DFT results

[r²SCAN+rVV10] non-crystalline InGaZnO4, reaction In-O + H2O → In-OH + H-O of one molecule with one In-O bond, at one 2.27 Å bond picked as typical, with the attacked In bonded to 6 O, and the leaving O to 2 Ga, 1 Zn and 1 In at angles of 95°, 96° and 96° to the bond (remark: not checked against measurements; a learned potential made the glass; other bonds change too; the search is unsure in glasses with a metal): ΔE(free molecule + empty glass → pre-reaction complex) = 0.17 eV
[transition-state theory on ωB97M-V//r²SCAN+rVV10] amorphous SiO2 with 4.1 OH per 100 Å² of surface, reaction ethanedithiol → C2H5S2* + H* (by S-H scission, opening one of the surface's Si-O bonds; ethanedithiol = 1,2-ethanedithiol), 1.45 nm² slab cell, gas phase at 10 Pa (remark: r2SCAN+rVV10 missed its lab check on sticking probabilities; one patch of a glass that a learned potential made; the product can fall back, so it assumes a further step that takes 1 s; the slab has a lower form): log10 of the net turnover frequency in s⁻¹ at 150 °C, neglecting competing reactions = -10.4, log10 of the net turnover frequency in s⁻¹ at 250 °C, neglecting competing reactions = -10.2, log10 of the net turnover frequency in s⁻¹ at 350 °C, neglecting competing reactions = -10.7, log10 of the net turnover frequency in s⁻¹ at 450 °C, neglecting competing reactions = -11.1